We ran r²SCAN on NpNa3F7 in Cm, #8 and found that its absolute value of the spin moment μS at the Np site (SOC included) is 2.44 μB and its total spin magnetic moment with spin-orbit coupling is 2.86 μB per formula unit.
When Mo2ErKO8 in Pbcn, #60 is calculated with HSE06 (remark: 4f levels left out), the calculated energy gap is 4.98 eV.
We ran r2SCAN+rVV10 on SnMnCs2S4 in Fddd, #70 and found that its Sn 5p electron count per atom (filled states) is 2.1, its S 3p electron count per atom (filled states) is 4.9 and its centroid of the occupied S 3p PDOS (E_VBM = 0) is -2.07 eV.
We ran r²SCAN on RhRuY2 in P4/mmm, #123 and found that its ρλ product along the least favorable axis is 12.2 ×10⁻¹⁶ Ω m².
We ran HSE06 on Cu2SiO3 in Cmc21 and found that its calculated smallest valence-to-conduction band separation at the same k-point is 3.21 eV and its calculated energy gap including spin-orbit interaction is 2.96 eV.
When Sn2Ga3In2 in P-1, #2 is calculated with r²SCAN, the Fermi-level DOS including spin-orbit effects is 0.34 per eV per atom.
We ran r2SCAN+U on CoAlF6 in P-1 and found that its elastic constant C24 is 35.9 GPa, its elastic constant C25 is -2.2 GPa, its elastic constant C26 is -8.8 GPa, its elastic constant C34 is -2.3 GPa, its elastic constant C35 is 2.4 GPa and its elastic constant C36 is -3.6 GPa.
When KBiMo2O8 in P-3m1 is calculated with r²SCAN, the ΔE(VB1–VB2) is 0.56 eV.
When LaCuTa2O7Br in P4/mmm is calculated with r²SCAN, the calculated energy gap is 0.39 eV.
When IrSr2 in Fm-3m, #225 is calculated with r²SCAN, the calculated energy gap is 0.00 eV.
We ran r²SCAN on IrRhAsO6 in P-31c, #163 and found that its μ_0M_s is 0.12 T and its spin polarization at the Fermi level is -73 %.
We ran r2SCAN+U+rVV10 on AgVI4 in C2/m and found that its absolute value of the spin moment μS at the V site (SOC included) is 2.47 μB and its total spin magnetic moment with spin-orbit coupling is 2.09 μB per formula unit.
We ran r²SCAN on La8RuIr5 in I-4 and found that its Ir 5d electron count per atom (filled states) is 8.1 and its barycentre of the filled part of the Ir 5d band referenced to the Fermi energy is -2.26 eV.
We ran r²SCAN on KCu6P2 in P4/mmm and found that its enthalpy of formation is -0.18 eV/atom.
When AuAgPt in P3m1, #156 is calculated with r²SCAN, the enthalpy of formation is -0.04 eV/atom.
We ran r2SCAN shifted to the HSE06 gap on BaZnAs2O7 in P21/c and found that its static refractive index n(0) is 1.74, its clamped-ion dielectric permittivity ε(∞) is 3.02, its refractive index n (λ = 589 nm) is 1.76, its optical birefringence (λ → ∞) is 0.018, its birefringence Δn at 589 nm is 0.018 and its νd is 51.